Simulation summary

formula	case	theory	remark	²⁹Si isotropic hyperfine coupling constant [MHz]	anisotropic ²⁹Si hyperfine constant b (A∥ = a + 2b) [MHz]
diamond cubic silicon	Ge_Si–Si_i complex, charge +1, spin 1/2, about Cs symmetry, nucleus: Si with 4 Si at 2.35 to 2.46 Å and 1 Ge at 2.43 Å, 2.42 Å from the atom with the most spin	DD-PBE0 on HSE06 geometries	this charge is never the stable one; the isotropic part lacks core polarization	-39.8	-2.38